Calculated properties

[r2SCAN+rVV10] Bi2K8Se (Immm, no. 71): isochoric specific heat capacity (298 K) = 0.333 J/(g K)